DFT results

Calculations on the Al_B-C_B associate in hexagonal BN (at the measured lattice, charge 0, spin 1/2, about C1 symmetry, nucleus: B with 3 N at 1.45 Å, 2.48 Å from the atom with the most spin) with HSE06 yield a ¹¹B quadrupolar coupling constant C_Q of 3.47 MHz, an EFG asymmetry parameter η of 0.04, a Voronoi atomic spin population ρ of 0.029 electrons, a local s-channel spin population (PAW-sphere projection) of 0.001 electrons and a N_p↑ − N_p↓ in the atom's PAW sphere of 0.015 electrons.